{"compound": "orthorhombic CoMnP", "space_group": "No. 62", "system": "transition: Curie", "method": "DFT-r2SCAN", "energy of disordered spins above the order [meV per spin]": 187, "share of their size that disordered spins keep [%]": 103, "change of pressure as the spins disorder [GPa]": 3.6}
{"compound": "trigonal MnNiS2", "space_group": "No. 164", "system": "transition: Curie", "method": "DFT-r2SCAN", "energy of disordered spins above the order [meV per spin]": 115, "share of their size that disordered spins keep [%]": 103, "change of pressure as the spins disorder [GPa]": 1.8}